- MoO(ads) → Mo(ads) + O(ads) on C-covered Mo(110) (7.1 C atoms/nm²), 1.12 nm² surface supercell: harmonic transition-state theory on r2SCAN+rVV10//rev-vdW-DF2 (remark: the same calculation in rev-vdW-DF2 missed its lab check on clean surfaces' barriers; the surface itself rearranges; the layer rearranges into a higher form than its reference, and a lower one may exist; the layer has a lower arrangement that the search missed; the search may have missed a lower arrangement of the layer; may include a further rebuilding of the surface; only an estimate, as no saddle converged) log10 k_fwd (s⁻¹) at 200 °C 2.9, log10 k_fwd (s⁻¹) at 300 °C 4.7, log10 k_fwd (s⁻¹) at 400 °C 6.0
- the reaction RuCl(CO)* → RuCl* + CO* on Ru(0001): harmonic transition-state theory on r2SCAN+rVV10//rev-vdW-DF2 (remark: the same calculation in rev-vdW-DF2 missed its lab check on barriers) log10 k_fwd (s⁻¹) at 200 °C 8.3, log10 k_fwd (s⁻¹) at 300 °C 9.1, log10 k_fwd (s⁻¹) at 400 °C 9.7, log10 of the reverse rate constant in s⁻¹ at 300 °C, per site at unit coverages 9.0